{"compound": "orthorhombic Zr-Sc-Pt-Cd compound ZrSc₂Pt₃Cd₃", "space_group": "Amm2, #38", "method": "DFT-PBEsol", "calculated band gap Eg [eV]": 0.00}
{"compound": "rhombohedral Mn-Fe-Pt compound Mn₂Fe₃Pt₃", "space_group": "R3̄m, #166", "method": "PET-OMat-S (machine-learned potential)", "remark": "not the ground state; without LO-TO splitting", "highest optical phonon frequency at Γ [1/cm]": 265}
{"compound": "tetragonal Mn-Ag-Au compound MnAg₉Au₂", "space_group": "P4/mmm, #123", "method": "revTPSS", "heat of formation [eV/atom]": 0.01}
{"compound": "monoclinic nickel gold tin antimonide (Ni₃AuSn₂Sb)", "space_group": "Cm, #8", "method": "DFT-r2SCAN", "heat of formation [eV/atom]": -0.14}
{"compound": "orthorhombic strontium tin oxide (SrSnO₃)", "space_group": "Imma, #74", "system": "+1% (100) biaxial strain", "method": "SevenNet-l3i5 (machine-learned potential)", "ΔE vs. the undeformed cell [meV/atom]": 2.500, "mean in-plane normal stress in the tension-positive convention [GPa]": 2.862}
{"compound": "Si4SO7", "space_group": "R3", "method": "DFT-HSE06", "calculated minimum vertical band gap [eV]": 4.374}
{"compound": "MgZn3Se4", "space_group": "P3m1", "system": "on the lattice of MgZn3S4", "method": "DFT-PBEsol", "hole effective mass mh* harmonically averaged over directions [m₀]": 0.341}
{"compound": "triclinic aluminum indium selenide (AlIn₂Se₃)", "space_group": "P1, #1", "system": "+2.4% uniaxial strain parallel to [010]", "method": "HSE06+D3", "longest Al bond length in the first coordination shell [Å]": 2.694, "⟨ε⊥⟩ [%]": -0.589}
{"compound": "SrCa3Zn2N2As2", "space_group": "Pm", "method": "DFT-HSE06", "absorption edge at α = 10 μm⁻¹ [eV]": 2.955, "R(589 nm) [%]": 24.38, "real part of the complex refractive index at 589 nm": 2.950, "589 nm extinction coefficient": 0.029, "real part of the complex refractive index at 193 nm": 1.705, "193 nm extinction coefficient": 1.667}
{"compound": "Ag2TiN2", "space_group": "P-3m1", "method": "mTASK", "near-Fermi-level density of states (DOS, window half-width ≈ 0.2 eV) [states/eV per atom]": 0.208}
{"compound": "cubic zinc copper aluminum oxide (ZnCuAl₄O₈)", "space_group": "F4̄3m, #216", "system": "P = 8 GPa", "method": "DFT-r2SCAN", "near-Fermi-level density of states (DOS, window half-width ≈ 0.4 eV) [states/eV per atom]": 0.220, "near-EF spin polarization [%]": -98.08, "maximum spin magnetic moment on a single atom [μB]": 0.653}
{"compound": "triclinic C₁₀H₈Cl₂F₂N₂Pt", "space_group": "P1̄, #2", "system": "P = 1.5 GPa", "method": "rVV10", "electron effective mass [m₀]": 1.90}
{"compound": "orthorhombic cadmium mercury selenide (Cd₃Hg₂Se₅)", "space_group": "Imm2, #44", "method": "Stillinger-Weber (force field)", "bulk modulus K [GPa]": 53}
{"compound": "tetragonal AlScCs₂F₄Cl₄", "space_group": "I4/mmm, #139", "method": "DFT-r2SCAN", "remark": "doubtful", "electron effective mass [m₀]": 6.65}
{"compound": "orthorhombic GeSi₂O₆", "space_group": "C222, #21", "system": "-1.6% (001) biaxial strain", "method": "DFT-r2SCAN", "volume per atom [Å^3/atom]": 14.3}
{"compound": "orthorhombic Fe-Pt compound Fe₇Pt", "space_group": "Pmmm, #47", "method": "DFT-r2SCAN", "net magnetic moment μ [μB/atom]": 2.49}
{"compound": "monoclinic BiSbTe₃", "space_group": "C2/m, #12", "method": "r2SCAN+D3(BJ)", "calculated band gap Eg [eV]": 0.34}
{"compound": "tetragonal InAu₂AsSe₄", "space_group": "I4̄, #82", "method": "DFT-HSE06", "volume per atom [Å^3/atom]": 27.5}
{"compound": "rhombohedral platinum sulfide (PtS₂)", "space_group": "R3̄m, #166", "system": "P = 8 GPa", "method": "GW (G0W0 from r2SCAN)", "calculated band gap Eg [eV]": 1.56, "experimental value": "PtS2 (P-3m1) at ambient pressure: band gap = 0.95 eV"}
{"compound": "NbAu6Ag", "space_group": "C2/m", "system": "-3.6% uniaxial strain along [001]", "method": "PET-MAD-S 1.6 (machine-learned potential)", "volume per atom [Å^3/atom]": 17.5}
{"compound": "trigonal niobium tungsten molybdenum telluride (NbWMoTe₆)", "space_group": "P3m1, #156", "method": "DFT-HSE06", "near-Fermi-level density of states (DOS, window half-width ≈ 0.2 eV) [states/eV per atom]": 0.280}
{"compound": "monoclinic niobium tin sulfide (Nb₂Sn₃S₁₀)", "space_group": "C2/m, #12", "system": "under +1.5% shear between [010] and [100]", "method": "optB88-vdW", "remark": "doubtful", "hole effective mass mh* harmonically averaged over directions [m₀]": 0.826}
{"compound": "tetragonal Mn-Pt-Pd compound MnPtPd₂", "space_group": "P4/mmm, #123", "system": "at the lattice parameters of MnPtNi₂", "method": "rMS-RPBEl", "net magnetic moment μ [μB/atom]": 1.02}
{"compound": "β-Ga₂Se₃", "system": "-0.5% uniaxial strain parallel to [010]", "method": "WC", "calculated band gap Eg [eV]": 1.04, "experimental value": "unstrained Ga2Se3 (β, Cc): band gap = 2.04 eV (77 K, indirect, electroabsorption)"}